formula & functional & remark & surface reaction energy ΔE, each adsorbate in its own cell [eV] \\
\hline
reaction TiCpCl3* + SiH3* → TiCpCl2* + SiH3Cl* on Si/Ti-terminated C54-TiSi2(131) (axes a < b < c) & RPBE//rev-vdW-DF2 & this method puts whole depositions too far uphill & -0.57 \\